Calculated properties

Crystal  Space group  System  Theory  Remark  Electron band mass [mₑ]  experiment
rhombohedral ScInO3  R32, No. 155  (0001) biaxial strain, ε = +2%  optB86b-vdW  -  0.35  -
LaYV2O8  I-4m2  -  PBEsol  -  1.16  -
orthorhombic Y3BiO4Se2  Amm2, No. 38  (010) biaxial strain, ε = +0.5%  r2SCAN  -  0.94  -
trigonal ScInGa2O6  P-3m1, No. 164  under +1.5% shear between [0001] and [1-100]  PBE  -  0.29  -
CdZnSe2  P-4m2  -  PBE+D4+SOC  -  0.07  -
cubic KBiTi2O6  Fm-3m, No. 225  -  r²SCAN+SOC  doubtful  0.36  -
InGaZnO4  R3m  +2% biaxial strain in the (0001) plane, other dimensions held  PBEsol  -  0.17  unstrained InGaZnO4 (amorphous): electron mass = 0.34 m_e
rhombohedral AlB5N6  R32, No. 155  (0001) biaxial strain, ε = +2%  PBE+D3(BJ)  -  1.02  -
Al4B4N7P  Pmm2  -  r²SCAN+rVV10  -  0.58  -
paraelectric cesium dihydrogen phosphate  -  under +2.25% shear between [001] and [010]  LDA  -  0.46  -
ideal beta-cristobalite GeO2  Fd-3m  -  r²SCAN+D3(BJ)  -  0.33  -
orthorhombic W2Se3Te  Imm2, No. 44  -  optB88-vdW  doubtful  0.45  -
Ruddlesden-Popper Sr2ZrO4  I4/mmm, No. 139  under uniaxial strain of -1.6% in the [001] direction  LDA  doubtful  0.50  -
15R-SiC  R3m  +0.5% biaxial strain in the (0001) plane  AM05  -  0.34  unstrained SiC (15R, R3m): electron mass = 1 m_e
rhombohedral GaAl3O6  R3, No. 146  under uniaxial strain of +2% in the [11-20] direction  PBEsol  -  0.37  -
tetragonal In2AsAlN4  I-4, No. 82  -  PBEsol  doubtful: the gap is so narrow that the bands may be inverted  0.55  -
KLaHfZrO6  F-43m  -  PBEsol  doubtful  2.35  -
gallium selenide (GaSe)  -  nanosheet  PBE  -  0.16  -
kyanite (Al2SiO5)  -  -  PBEsol  -  0.40  -
marcasite-type ruthenium diarsenide  -  -  PBE  -  0.77  -
orthorhombic ZrTi3O8  C222, No. 21  under uniaxial strain of -1.5% in the [001] direction  GFN1-xTB (tight binding)  doubtful  1.24  -
orthorhombic SiCO4  Cmmm, No. 65  -  SCAN  -  0.55  -
CdBiSbTe4  -  nanosheet  PBEsol  doubtful  0.09  -
tetragonal SrCdSbF  P4/nmm, No. 129  -  PBEsol  -  0.20  -
monoclinic ZnGeSi2O7  C2, No. 5  -  mBJ  -  0.46  -
Ge3Si3N8  C2  -1.2% uniaxial strain along [001]  PBE  -  0.42  -
trigonal K2PtC2  P-3m1, No. 164  +2% equibiaxial strain in (0001), other strain components zero  PBEsol  doubtful: the differences between the cells may be largely numerical noise or rounding  0.23  -
trigonal NaLiSe2  P3m1, No. 156  -  PBEsol  doubtful: the gap is so narrow that the bands may be inverted  0.20  -
tetragonal YHF2  P4/mmm, No. 123  -  PBEsol  -  1.81  -
monoclinic Na2Zn2O3  P2_1/c, No. 14  -3.6% equibiaxial strain in (100), other strain components zero  mBJ  -  0.44  -
SnHf3O8  P3m1  +1.5% biaxial strain in the (0001) plane  SCAN  -  1.04  -
CdSnO3  C2/m  +1% biaxial strain in the (010) plane  PBEsol  -  0.12  -